CuAgZn2 [Fm-3m]
functional: phonons alone in r²SCAN, at 300 K
electron MFP at 300 K from r²SCAN: 9.9 nm